r2SCAN shifted to the HSE06 gap gives Li$_{7}$SbO$_{6}$ (R3) a photon energy at which the direct absorption coefficient reaches 1 μm⁻¹ of 5.75 eV, a computed E$_{onset}$ − E$_{g}$ of 0.07 eV, a photon energy at which the direct absorption coefficient reaches 10 μm⁻¹ of 6.30 eV, an α$_{dir}$(589 nm) of 0.00 per μm and an ideal PCE at 0.5 μm absorber thickness (direct transitions only) of 0.0 %.
r2SCAN gives SnNi$_{2}$Mg (P6$_{3}$/mmc) a ρλ along the worst axis of 11.2 ×10⁻¹⁶ Ω m².
r2SCAN predicts that K$_{3}$NbO$_{9}$As$_{2}$ (Pnma) has a hole effective mass along c of 17 m₀ and a m$_{h}$* along b of 18 m₀.
r2SCAN predicts that TiNa$_{3}$F$_{8}$ (Cmcm) has a mean Bader atomic volume of sodium of 8.6 Å³, a mean Bader atomic volume of titanium of 6.4 Å³ and a mean Bader atomic volume of fluorine of 15.9 Å³.
r2SCAN+U gives BaEr2CoO5 (Immm, No. 71) a c-axis electron effective mass of 0.59 m₀, an effective electron mass in the a direction of 0.72 m₀ and a b-axis electron effective mass of 1.1 m₀.
HSE06 predicts that C2H6KO10P2V2 (P-1) has a max abs(m) in V atomic spheres of 0.73 μ_B and a max abs(m) in O atomic spheres of 0.11 μ_B.
r2SCAN+rVV10 gives NpTlBr$_{4}$ (C2/c) a closest Np–Br contact distance of 2.85 angstrom and a closest Tl–Br contact distance of 3.31 angstrom.
r2SCAN+rVV10 gives Ba$_{4}$Te$_{3}$S (P2/c) a computed direct gap E$_{g}$^dir of 1.90 eV and a computed band gap including spin-orbit coupling of 1.68 eV.